## amorphous InGaZnO4 of low density (5.53 g/cm³), In atom (bonded to 5 O; 3.74 Å from the defect) at interstitial H (charge -1; as a hydroxyl; nearest metals Ga at 2.4 Å, Ga at 2.5 Å, Zn at 2.5 Å, Zn at 2.7 Å and In at 2.9 Å)
HSE06 on r²SCAN geometries results
remark: such values missed their lab check, which had only other elements; a learned potential made the glass; metals trap two of the electrons, and in HSE06 such forms are almost never as stable as charge +1; includes a lasting rearrangement of the glass
quadrupole coupling constant C_Q of ¹¹⁵In: -172 MHz